Calculated properties

crystal, space group, case, functional, remark, formation energy E_f [eV]
Co1 Nb1 Ru3 Ti3, #38, "point defect V_Ti⁰ (site 1 of 2), 32-atom supercell, referenced to the pure elements", PET-OMat-S (machine-learned potential), -, 2.77
Zr4TiC5, R-3m, "neutral N interstitial, 30-atom cell, from the pure elements", r2SCAN+SOC, doubtful: it includes the strain energy of another functional's geometry, 2.06
Ti5MoCu2, I4/mmm, "neutral Ti vacancy (next to 2 Cu, 4 Mo and 8 Ti), 32-atom cell, from the pure elements", BEEF-vdW, doubtful: it includes the strain energy of another functional's geometry, 1.33
Sc3Pt2Au, P4/mmm, "neutral Pt vacancy, 24-atom cell, from the pure elements", r2SCAN, -, 2.67
Ru2 W1 Zn1, #225, "point defect Zn_W⁰, 32-atom supercell, referenced to the pure elements", PBEsol, -, 0.71
Al1 Co2 Ge1, #123, "point defect V_Al⁰, 32-atom supercell, referenced to the pure elements", HSE06, doubtful: it includes the strain energy of another functional's geometry, 2.08
Cu1 Rh2 Sr3, #167, "point defect Cuᵢ⁰, 24-atom supercell, referenced to the pure elements", SevenNet-0 (machine-learned potential), -, 0.47
Ir1 La1 Rh1 Sb2, #129, "point defect V_Sb⁰ (4-fold site), 30-atom supercell, referenced to the pure elements", SG4, doubtful: it includes the strain energy of another functional's geometry, 2.99
F6 Hg2 O1 Zn2, #227, "point defect V_F⁰, 44-atom supercell, referenced to the pure elements", r2SCAN, -, 3.61
O3 Sr1 Tc1, #74, "point defect V_O⁰ (6-fold site), 30-atom supercell, referenced to the pure elements", r2SCAN, -, 4.44
N6 V1 W5, #187, "point defect v_W⁰ (site 2 of 3), 48-atom supercell, referenced to the pure elements", MACE-MPA-0 (machine-learned potential), -, -0.42
CdHg3S2Te2, Amm2, "neutral Te vacancy (next to 4 Hg), 32-atom cell, from the pure elements", PBEsol+D3, doubtful: it includes the strain energy of another functional's geometry, 2.53
Ge1 Li2 Mg1 S4, #82, "point defect V_S⁰, 32-atom supercell, referenced to the pure elements", HSE06, -, 2.50
ordered HfS₁.₂₅Te₀.₇₅, #6, "point defect Hfᵢ⁰, 24-atom supercell, referenced to the pure elements", TM, doubtful: it includes the strain energy of another functional's geometry, -0.68
Mo1 Si10 Ta2 W2, #42, "point defect V_Si⁰ (next to 3 Mo, 5 Si, 1 Ta and 1 W), 45-atom supercell, referenced to the pure elements", PBEsol, -, 3.05
ScHfRhZn, F-43m, "neutral Rh vacancy, 32-atom cell, from the pure elements", PBEsol, -, 2.80
As1 Ga5 In1 P5, #8, "point defect V_P⁰ (site 1 of 5), 36-atom supercell, referenced to the pure elements", HSE06, doubtful: it includes the strain energy of another functional's geometry, 2.10
ordered Hg₀.₂₅Zn₀.₇₅S₀.₂₅Te₀.₇₅, #156, "point defect V_Zn⁰ (next to 4 Te), 32-atom supercell, referenced to the pure elements", r2SCAN+SOC, doubtful: it includes the strain energy of another functional's geometry, 1.66
Mg2 S8 Sc1 Ti3, #166, "point defect Sc_Ti⁰, 28-atom supercell, referenced to the pure elements", r2SCAN, -, -1.59
ordered In₀.₈₇₅Al₀.₁₂₅As, #25, "point defect V_In⁰ (site 4 of 5), 32-atom supercell, referenced to the pure elements", PBEsol, doubtful: it includes the strain energy of another functional's geometry, 3.05
B2 Fe6 Si1, #71, "point defect Si_B⁰ (9-fold site), 36-atom supercell, referenced to the pure elements", r2SCAN, doubtful: it includes the strain energy of another functional's geometry, 2.33
In1 Sc6 Zn1, #123, "point defect V_Sc⁰ (next to 4 In and 8 Sc), 32-atom supercell, referenced to the pure elements", HSE06, doubtful: it includes the strain energy of another functional's geometry, 1.11
C14 NbMn₂, -, "point defect V_Mn⁰ (site 1 of 2), 36-atom simulation cell, Nb-rich chemical potentials", SCAN, doubtful: it includes the strain energy of another functional's geometry, 2.36
Bi1 In2 O8 Ru1, #65, "point defect V_O⁰ (next to 1 Bi, 1 In and 1 Ru), 24-atom supercell, referenced to the pure elements", PBEsol, doubtful, 2.14
MoPt3, P4/mmm, "neutral Pt vacancy (next to 12 Pt), 36-atom cell, Mo-rich", LDA, doubtful: it includes the strain energy of another functional's geometry, 1.48
Hf6NO, R-3, "neutral Hf vacancy, 32-atom cell, from the pure elements", optB88-vdW, doubtful: it includes the strain energy of another functional's geometry, 3.39
As4 Be1 Sn2 Zn1, #121, "point defect V_Zn⁰, 32-atom supercell, referenced to the pure elements", HSE06, doubtful: it includes the strain energy of another functional's geometry, 3.23
O6 Pb2 Sb1 Y1, #12, "point defect Y_Sb⁰, 40-atom supercell, referenced to the pure elements", PET-OMat-S (machine-learned potential), -, -1.58
Cd1 S1 Se5 Zn5, #8, "point defect S_Se⁰ (site 5 of 5), 36-atom supercell, referenced to the pure elements", r2SCAN, -, -0.19
In1 Mn1 V6, #200, "point defect In_Mn⁰, 32-atom supercell, referenced to the pure elements", PET-OMat-S (machine-learned potential), -, 0.24
As1 La8 Si5, #82, "point defect V_Si⁰ (site 1 of 2), 28-atom supercell, referenced to the pure elements", r2SCAN+SOC, doubtful: it includes the strain energy of another functional's geometry, 2.34
In2Al3As3Sb2, Imm2, "neutral Sb vacancy (next to 4 In), 50-atom cell, from the pure elements", HSE06, doubtful: it includes the strain energy of another functional's geometry, 1.50